## Al3Zr (I4/mmm), free-standing 1.08 nm thick (001) film, D023 structure, 7 atomic layers, both faces Al-terminated and cut 2.14 Å above the next Al/Zr layer, 300 K, current along [010]
RPBE on rescaled r2SCAN geometries results
remark: not checked against measurements
ballistic conductance per width (Fermi level shifted by -0.2 eV): 8.39 G₀/nm
ballistic conductance per width (Fermi level shifted by -0.1 eV): 8.55 G₀/nm
ballistic conductance per width (Fermi level shifted by +0.1 eV): 7.18 G₀/nm
ballistic conductance per width (Fermi level shifted by +0.2 eV): 7.20 G₀/nm

## cubic gold dialuminide (Fm3̄m, no. 225), free-standing 2.97 nm thick (110) film, conduction along [001] at 300 K, 14 atomic planes thick
r2SCAN results
remark: not checked against measurements
ballistic conductance per width: 23.3 G₀/nm
ballistic conductance per cross-sectional area: 0.608 ×10¹⁵ S/m²
ratio to the bulk's ballistic conductance per area: 0.829
ratio to the bulk's conductivity (at the same constant relaxation time): 0.593

## cubic tantalum(III) nitride (Fm3̄m, no. 225), free-standing 1.76 nm thick (100) film, conduction along [011] at 300 K, 8 atomic planes thick
r2SCAN results
remark: not checked against measurements
ballistic conductance per width (Fermi level shifted by -0.2 eV): 26.9 G₀/nm
ballistic conductance per width (Fermi level shifted by -0.1 eV): 26.9 G₀/nm
ballistic conductance per width (Fermi level shifted by +0.1 eV): 27.1 G₀/nm
ballistic conductance per width (Fermi level shifted by +0.2 eV): 27.1 G₀/nm

## tetragonal copper dialuminide (I4/mcm, no. 140), free-standing 0.75 nm thick (101) film, 12 atomic planes, both sides ending in Al 0.34 Å above the adjacent Cu plane as cut, ordered N overlayer adsorbed on the upper side at 4.3 atoms nm⁻², current in the [11̄1̄] direction at 300 K
RPBE on rescaled r2SCAN geometries results
remark: not checked against measurements; partly reconstructed from the ideal cut
ballistic conductance per width (Fermi level shifted by -0.2 eV): 5.40 G₀/nm
ballistic conductance per width (Fermi level shifted by -0.1 eV): 4.70 G₀/nm
ballistic conductance per width (Fermi level shifted by +0.1 eV): 4.37 G₀/nm
ballistic conductance per width (Fermi level shifted by +0.2 eV): 4.32 G₀/nm

## cubic hafnium(III) nitride (Fm3̄m, no. 225), free-standing 1.8 nm thick (100) film, conduction along [001] at 300 K, 8 atomic planes thick
PBEsol + non-self-consistent spin-orbit coupling on rescaled r2SCAN geometries results
remark: not checked against measurements
ballistic conductance per width: 20.9 G₀/nm
ballistic conductance per cross-sectional area: 0.901 ×10¹⁵ S/m²
ratio to the bulk's ballistic conductance per area: 0.859
ratio to the bulk's conductivity (at the same constant relaxation time): 0.754

## tetragonal niobium monoarsenide (I4₁md, no. 109), free-standing 1.81 nm thick (112) film, [111̄] transport at 300 K, 16 atomic planes, top and bottom surfaces differ, upper one terminated by Nb
PBEsol on rescaled r2SCAN geometries results
remark: not checked against measurements; functionals differ widely on its moments
ballistic conductance per width: 2.88 G₀/nm
ballistic conductance per cross-sectional area: 0.124 ×10¹⁵ S/m²
ratio to the bulk's ballistic conductance per area: 3.82
ratio to the bulk's conductivity (at the same constant relaxation time): 1.94
share of the ballistic conductance in the majority spin channel: 47 %

## tetragonal ditungsten nitride (I4₁/amd, no. 141), free-standing 1.13 nm thick (101) film, 18 atomic planes, top and bottom surfaces W-terminated, each truncated 0.94 Å outside the adjacent N/W plane, at 300 K with current in the [11̄1̄] direction
PBEsol + non-self-consistent spin-orbit coupling on rescaled r2SCAN geometries results
remark: not checked against measurements; functionals differ widely on its moments
ballistic conductance per width: 5.56 G₀/nm
ballistic conductance per cross-sectional area: 0.382 ×10¹⁵ S/m²
ratio to the bulk's ballistic conductance per area: 0.473
ratio to the bulk's conductivity (at the same constant relaxation time): 0.216

## cubic osmium monosilicide (Pm3̄m, no. 221), free-standing 0.83 nm thick (110) film, conduction along [11̄0] at 300 K, 4 atomic planes thick
PBEsol + non-self-consistent spin-orbit coupling on rescaled r2SCAN geometries results
remark: not checked against measurements
ballistic conductance per width: 5.90 G₀/nm
ballistic conductance per cross-sectional area: 0.550 ×10¹⁵ S/m²
ratio to the bulk's ballistic conductance per area: 1.61
ratio to the bulk's conductivity (at the same constant relaxation time): 0.982

## tetragonal niobium monophosphide (I4₁md, no. 109), free-standing 0.67 nm thick (100) film, thickness: 4 atomic layers, top-side adsorbate: ordered O at 2.6 atoms/nm², temperature: 300 K, transport direction: [001]
RPBE on rescaled r2SCAN geometries results
remark: not checked against measurements; functionals differ widely on its moments
ballistic conductance per width: 1.93 G₀/nm
ballistic conductance per cross-sectional area: 0.222 ×10¹⁵ S/m²
ratio to the bulk's ballistic conductance per area: 8.43
ratio to the bulk's conductivity (at the same constant relaxation time): 6.51
ratio to the clean film's ballistic conductance (along the same crystal direction): 0.811

## Mo (Im-3m), free-standing 4.91 nm thick (110) film, 22 atomic layers, 300 K, current along [1-1-1]
PBEsol + non-self-consistent spin-orbit coupling on rescaled r2SCAN geometries results
remark: not checked against measurements
ballistic conductance per width (Fermi level shifted by -0.2 eV): 75.7 G₀/nm
ballistic conductance per width (Fermi level shifted by -0.1 eV): 77.0 G₀/nm
ballistic conductance per width (Fermi level shifted by +0.1 eV): 84.2 G₀/nm
ballistic conductance per width (Fermi level shifted by +0.2 eV): 92.2 G₀/nm

## orthorhombic Cu₃Al (Pmmn, no. 59), free-standing 1.47 nm thick (100) film, [001] transport at 300 K, 7 atomic layers, axes labelled so that a is shorter than b
RPBE on rescaled r2SCAN geometries results
remark: not checked against measurements
ballistic conductance per width (Fermi level shifted by -0.2 eV): 15.4 G₀/nm
ballistic conductance per width (Fermi level shifted by -0.1 eV): 15.2 G₀/nm
ballistic conductance per width (Fermi level shifted by +0.1 eV): 16.5 G₀/nm
ballistic conductance per width (Fermi level shifted by +0.2 eV): 16.3 G₀/nm

## Co (Fm-3m), free-standing 4 nm thick (111) film, 20 atomic layers, 300 K, current along [10-1]
RPBE on rescaled PBEsol geometries results
remark: not checked against measurements; a lower magnetic state may have been missed
ballistic conductance per width (Fermi level shifted by -0.2 eV): 62.1 G₀/nm
ballistic conductance per width (Fermi level shifted by -0.1 eV): 64.6 G₀/nm
ballistic conductance per width (Fermi level shifted by +0.1 eV): 69.4 G₀/nm
ballistic conductance per width (Fermi level shifted by +0.2 eV): 73.1 G₀/nm

## NbSi2 (P6222), free-standing 1.62 nm thick (10-10) film, 23 atomic layers, both faces Si-terminated and cut 0.66 Å above the next Si layer, 300 K, current along [0001]
r2SCAN results
remark: not checked against measurements
ballistic conductance per width: 5.73 G₀/nm
ballistic conductance per cross-sectional area: 0.275 ×10¹⁵ S/m²
ratio to the bulk's ballistic conductance per area: 0.812
ratio to the bulk's conductivity (at the same constant relaxation time): 0.305

## Al3Hf (I4/mmm), free-standing 0.45 nm thick (101) film, D022 structure, 5 atomic layers, both faces Al-terminated and cut 0.90 Å above the next Al layer, 300 K, current along [1-1-1]
r2SCAN results
remark: not checked against measurements
ballistic conductance per width: 4.03 G₀/nm
ballistic conductance per cross-sectional area: 0.698 ×10¹⁵ S/m²
ratio to the bulk's ballistic conductance per area: 1.44
ratio to the bulk's conductivity (at the same constant relaxation time): 1.17

## hexagonal vanadium disilicide (P6₂22, no. 180), free-standing 1.05 nm thick (0001) film, conduction along [112̄0] at 300 K, 5 atomic planes thick
r2SCAN results
remark: not checked against measurements; magnetic here, unlike the bulk, perhaps spuriously
ballistic conductance per width: 3.44 G₀/nm
ballistic conductance per cross-sectional area: 0.253 ×10¹⁵ S/m²
ratio to the bulk's ballistic conductance per area: 0.621
ratio to the bulk's conductivity (at the same constant relaxation time): 0.729
share of the ballistic conductance in the majority spin channel: 41 %

## tetragonal Ru₂Al₃ (I4/mmm, no. 139), free-standing 0.36 nm thick (101) film, 6-layer slab, Al-terminated on both sides, outermost Al–Al interlayer spacing 0.58 Å before relaxation, transport along [010] at 300 K
PBEsol on rescaled r2SCAN geometries results
remark: not checked against measurements; partly reconstructed from the ideal cut
ballistic conductance per width: 2.99 G₀/nm
ballistic conductance per cross-sectional area: 0.644 ×10¹⁵ S/m²
ratio to the bulk's ballistic conductance per area: 1.31
ratio to the bulk's conductivity (at the same constant relaxation time): 0.850

## Ag (Fm-3m), free-standing 1.19 nm thick (111) film, 5 atomic layers, with 6.9 H atoms/nm² adsorbed in an ordered layer on the top face, 300 K, current along [1-21]
r2SCAN results
remark: not checked against measurements; the adsorbed layer is unstable against desorbing as molecules
ballistic conductance per width: 9.83 G₀/nm
ballistic conductance per cross-sectional area: 0.643 ×10¹⁵ S/m²
ratio to the bulk's ballistic conductance per area: 0.740
ratio to the bulk's conductivity (at the same constant relaxation time): 0.527
ratio to the clean film's ballistic conductance (along the same crystal direction): 0.733

## hexagonal Al₃Ir (P6₃/mmc, no. 194), free-standing 0.46 nm thick (10-10) film, conduction along [0001] at 300 K, 4 layers of atoms, each face ending in aluminum
PBEsol + non-self-consistent spin-orbit coupling on rescaled r2SCAN geometries results
remark: not checked against measurements; partly reconstructed from the ideal cut
ballistic conductance per width: 2.91 G₀/nm
ballistic conductance per cross-sectional area: 0.488 ×10¹⁵ S/m²
ratio to the bulk's ballistic conductance per area: 1.29
ratio to the bulk's conductivity (at the same constant relaxation time): 1.14

## Re (P63/mmc), free-standing 3.11 nm thick (10-10) film, 26 atomic layers, both faces Re-terminated and cut 0.80 Å above the next layer, 300 K, current along [0001]
PBEsol on rescaled r2SCAN geometries results
remark: not checked against measurements
ballistic conductance per width (Fermi level shifted by -0.2 eV): 47.5 G₀/nm
ballistic conductance per width (Fermi level shifted by -0.1 eV): 44.8 G₀/nm
ballistic conductance per width (Fermi level shifted by +0.1 eV): 45.0 G₀/nm
ballistic conductance per width (Fermi level shifted by +0.2 eV): 44.9 G₀/nm

## orthorhombic dinickel silicide (Pnma, no. 62), free-standing 1.05 nm thick (001) film, [100] transport at 300 K, 18 atomic layers, two Ni-terminated surfaces with an as-cut outer Ni–Si interlayer distance of 0.64 Å
PBEsol on rescaled r2SCAN geometries results
remark: not checked against measurements
ballistic conductance per width (Fermi level shifted by -0.2 eV): 5.72 G₀/nm
ballistic conductance per width (Fermi level shifted by -0.1 eV): 6.84 G₀/nm
ballistic conductance per width (Fermi level shifted by +0.1 eV): 6.64 G₀/nm
ballistic conductance per width (Fermi level shifted by +0.2 eV): 6.81 G₀/nm

## hexagonal molybdenum monophosphide (P6̄m2, no. 187), free-standing 0.65 nm thick (11-20) film, thickness: 4 atomic layers, top-side adsorbate: ordered H at 5.6 atoms/nm², temperature: 300 K, transport direction: [11̄00]
RPBE on rescaled r2SCAN geometries results
remark: not checked against measurements; functionals differ widely on its moments
ballistic conductance per width (Fermi level shifted by -0.2 eV): 2.42 G₀/nm
ballistic conductance per width (Fermi level shifted by -0.1 eV): 2.93 G₀/nm
ballistic conductance per width (Fermi level shifted by +0.1 eV): 2.84 G₀/nm
ballistic conductance per width (Fermi level shifted by +0.2 eV): 3.34 G₀/nm

## Pt2Al3 (P-3m1), free-standing 1.48 nm thick (01-12) film, 21 atomic layers, 300 K, current along [2-1-10]
PBEsol + non-self-consistent spin-orbit coupling on rescaled r2SCAN geometries results
remark: not checked against measurements
ballistic conductance per width: 9.47 G₀/nm
ballistic conductance per cross-sectional area: 0.497 ×10¹⁵ S/m²
ratio to the bulk's ballistic conductance per area: 1.04
ratio to the bulk's conductivity (at the same constant relaxation time): 0.664

## cubic nickel (Fm3̄m, no. 225), free-standing 1.1 nm thick (110) film, conduction along [11̄0] at 300 K, 9 atomic planes thick
RPBE on rescaled PBEsol geometries results
remark: not checked against measurements
ballistic conductance per width: 22.1 G₀/nm
ballistic conductance per cross-sectional area: 1.52 ×10¹⁵ S/m²
ratio to the bulk's ballistic conductance per area: 0.871
ratio to the bulk's conductivity (at the same constant relaxation time): 0.852
share of the ballistic conductance in the majority spin channel: 35 %

## cubic platinum (Fm3̄m, no. 225), free-standing 1.13 nm thick (111) film, thickness: 5 atomic layers, top-side adsorbate: ordered Cl at 7.5 atoms/nm², temperature: 300 K, transport direction: [12̄1]
RPBE on rescaled PBEsol geometries results
remark: not checked against measurements; the adsorbed atoms are so close that they probably repel and overlap
ballistic conductance per width (Fermi level shifted by -0.2 eV): 22.3 G₀/nm
ballistic conductance per width (Fermi level shifted by -0.1 eV): 22.8 G₀/nm
ballistic conductance per width (Fermi level shifted by +0.1 eV): 18.3 G₀/nm
ballistic conductance per width (Fermi level shifted by +0.2 eV): 16.5 G₀/nm